Simulation summary

* 2H-silicon carbide [#186], started as wurtzite: PBEsol energy relative to the P3m1 structure 3.17 meV/atom